Simulation summary

thermal ALD of Mo on Mo(321) from Mo(C6H6)2, then O2, doses: 10 Pa for 2 s then 100 Pa for 10 s, with 5 s purges / a mean-field microkinetic model on rev-vdW-DF2 (worse than guessing on published processes) (remark: this model missed its lab check; every site acts as a step edge in the model; the precursor already loosens a ligand as it lands; the model has no sink for the precursor's carbon, so any that stays limits growth; no sign that the precursor is stable; saturation is unsure, as dense layers rebuild the surface; rests on which adsorbates are assumed to crowd each other; the precursor may go on decomposing, so the real window may end far lower; the film may be impure) / ALD process window, max. temperature (50–400 °C scanned): 400 °C